Simulation summary

Within r2SCAN, without spin-orbit coupling, over all directions, Bi<sub>3</sub>Mo<sub>2</sub>SbO<sub>12</sub> [P1] is found to have a mean electron effective mass of 1.52 m_e. Within r2SCAN, without spin-orbit coupling, over all directions, chalcopyrite CuGaTe2 [I-42d] is found to have a mean electron effective mass of 0.09 m_e. zinc-blende BeSe [F-43m] was studied in r2SCAN+rVV10, without spin-orbit coupling, over all directions, where its mean electron effective mass equals 0.35 m_e. Within HSE06 with spin-orbit coupling where it matters, over all directions, In7AlAs8 [F-43m] is found to have a mean electron effective mass of 0.05 m_e. ZnGa<sub>4</sub>As<sub>4</sub>S [R3m] was studied in HSE06 with spin-orbit coupling where it matters, over all directions, where its mean electron effective mass equals 0.09 m_e. Within HSE06 with spin-orbit coupling where it matters, over all directions, Ag₂HgSnTe₂Se₂ [C2, no. 5] (carriers: electrons) is found to have a mean electron effective mass of 0.08 m_e. Within r2SCAN, without spin-orbit coupling, over all directions, orthorhombic RbCaF<sub>3</sub> is found to have a mean electron effective mass of 0.52 m_e. Within r2SCAN, without spin-orbit coupling, over all directions, K<sub>3</sub>I<sub>2</sub>Br [P-3m1] is found to have a mean electron effective mass of 0.38 m_e. Bi<sub>12</sub>TiO<sub>20</sub> [I23] was studied in r2SCAN, without spin-orbit coupling, over all directions, where its mean electron effective mass equals 0.72 m_e. Within r2SCAN meta-GGA, MoSb<sub>14</sub>O<sub>24</sub> [P1] is found to have a mean electron effective mass of 4.26 m_e. Within r2SCAN meta-GGA, Hf<sub>2</sub>(CN<sub>2</sub>)N<sub>2</sub> [P-3m1] is found to have a mean electron effective mass of 0.89 m_e. Within r2SCAN, without spin-orbit coupling, over all directions, MgGa<sub>2</sub>SnN<sub>4</sub> [I-42m] is found to have a mean electron effective mass of 0.17 m_e.